Simulation summary

formula & system & theory & remark & ¹⁷O quadrupolar coupling constant C_Q [MHz] \\
\hline
a-InGaZnO$_{4}$ at a low density of 5.24 g/cm³ & O atom (bonded to 3 In and 1 Ga; 2.76 Å from the defect) at interstitial H (charge -1; as a hydroxyl; nearest metals Zn at 2.4 Å, In at 2.6 Å, In at 3.0 Å, Ga at 3.2 Å and Ga at 3.2 Å) & HSE06 on r2SCAN geometries & such values missed their lab check; a learned potential made the glass; metals trap two of the electrons, and in HSE06 such forms are almost never as stable as charge +1; includes a lasting rearrangement of the glass & -3.23 \\